First-principles data

| Crystal | Space group | Method | Largest shear thickness coupling k2 [%] | Largest clamped film e31f [C/m²] | Largest harvesting figure [GPa] |
|---|---|---|---|---|---|
| NaAlO$_2$ (sodium aluminate) | Pna2$_1$, no. 33 | r2SCAN | 14.5 | 0.92 | 14.1 |
| ordered W$_{0.75}$Mo$_{0.25}$Te$_2$ | P$\bar{6}$m2, no. 187 | r2SCAN+rVV10 and r2SCAN | 0.0 | 0.06 | 0.02 |
| Mg4B6O13 | I-43m | r2SCAN | 0.3 | 0.14 | 0.32 |
| layered perovskite strontium pyroniobate | Cmc2$_1$, no. 36 | r2SCAN | 7.9 | 2.76 | 21.3 |
| Ba$_2$MoO$_5$ | P1, no. 1 | r2SCAN | 0.9 | 0.15 | 0.28 |
| Y$_5$AgSe$_8$ | F$\bar{4}$3m, no. 216 | r2SCAN+rVV10 and r2SCAN | 0.0 | 0.02 | 0 |
| BaHfSi3O9 | P-6c2 | r2SCAN | 0.7 | 0.23 | 0.7 |
| CaLaFeTiO$_6$ | Pc, no. 7 | r2SCAN+U and HSE06 | 0.5 | 0.74 | 1.4 |